First-principles data

Sc2BiO4Cl (P4/mmm) / DFT-PBEsol / E_form: -2.5 eV per atom
Mn2GaB (Pmn21) / SevenNet-l3i5 (machine-learned potential) / E_form: -0.1 eV per atom
MoW2S3Se3, sheet / PET-OMat-S+D3(BJ) (machine-learned potential) / E_form: -0.7 eV per atom
BiSb3Te6 (Pm) / PBE+D3 (remark: doubtful: it includes the strain energy of another functional's geometry) / E_form: -0.2 eV per atom
HfSeS (Cm) / revPBE (remark: doubtful: it includes the strain energy of another functional's geometry) / E_form: -1.4 eV per atom
YSc3Al2N6 (Pm) / PET-MAD-S 1.6 (machine-learned potential) / E_form: -1.8 eV per atom
CoAuGe2 (Pmn21) / DFT-PBE / E_form: 0.0 eV per atom
ordered In0.5Al0.5As (P-3m1) / DFT-PBEsol / E_form: -0.1 eV per atom
CoAg (P63/mmc) / PET-OMat-S (machine-learned potential) / E_form: 0.4 eV per atom
HfZrGe2O8 (Cm) / MACE-MPA-0 (machine-learned potential) / E_form: -2.6 eV per atom
Mo3TlTe3 (P63/m) / DFT-PBE (remark: doubtful: it includes the strain energy of another functional's geometry) / E_form: -0.3 eV per atom
ZrSc5GaTe2 (Amm2) / SCAN (remark: doubtful: it includes the strain energy of another functional's geometry) / E_form: -0.8 eV per atom
SbAsP2 (P1) / DFT (LDA) (remark: doubtful: it includes the strain energy of another functional's geometry) / E_form: 0.1 eV per atom
SbVN2Cl2 (R3m), two-dimensional (2D) nanosheet, number of layers: 1 / vdW-DF-C09 (remark: doubtful: it includes the strain energy of another functional's geometry) / E_form: -0.6 eV per atom
Sn4Te5SSe2, two-dimensional (2D) nanosheet / DFT-PBEsol / E_form: -0.1 eV per atom
Sc3AlGaN5 (Cmcm) / DFT (LDA) (remark: doubtful: it includes the strain energy of another functional's geometry) / E_form: -1.7 eV per atom
MgZn4O5 (I-4) / DFT-r2SCAN (remark: doubtful: it includes the strain energy of another functional's geometry) / E_form: -1.9 eV per atom
Ba2TiNbO6 (P4/mmm) / MACE-MPA-0 (machine-learned potential) / E_form: -3.1 eV per atom
NbTaC2 (P4/mmm) / DFT (LDA) (remark: doubtful: it includes the strain energy of another functional's geometry) / E_form: -0.7 eV per atom
rh-indium oxide / DFT-PBE (remark: doubtful: it includes the strain energy of another functional's geometry) / E_form: -1.5 eV per atom [measured: formation enthalpy -925.92 kJ/mol, or -1.9193 eV/atom (α, 298 K)]
In6P5As (C222) / DFT-r2SCAN (remark: doubtful: it includes the strain energy of another functional's geometry) / E_form: -0.4 eV per atom
MgZnIn4O8 (F-43m) / DFT-PBEsol / E_form: -1.8 eV per atom
CsRb3I2Br2 (I4/mmm) / PET-OMat-S+D3(BJ) (machine-learned potential) / E_form: -1.9 eV per atom
Ag2PdSn (Pmmn) / DFT-r2SCAN / E_form: -0.2 eV per atom
NbWTi2O8 (Immm) / DFT-PBEsol / E_form: -2.7 eV per atom
Bi2Sb4Se3Te6 (C2/m), two-dimensional (2D) nanosheet, number of layers: 1 / PET-OMat-S+D3(BJ) (machine-learned potential) / E_form: -0.2 eV per atom
SnGe (R-3m) / PET-OMAD-S (machine-learned potential) / E_form: 0.1 eV per atom
wurtzite magnesium telluride / WC (remark: doubtful: it includes the strain energy of another functional's geometry) / E_form: -0.8 eV per atom [measured: formation enthalpy -1.084 eV/atom (wurtzite, 298 K)]
Bi3Se4 (R-3m), sheet, 1 layer / DFT (LDA) / E_form: -0.2 eV per atom
Al4SnSiO10 (Amm2) / DFT (LDA) / E_form: -3.0 eV per atom
TiVMo2S8 (P-1) / DFT (LDA) (remark: doubtful: it includes the strain energy of another functional's geometry) / E_form: -1.0 eV per atom
HfZrTiS6 (R3) / PBE+D3(BJ) / E_form: -1.6 eV per atom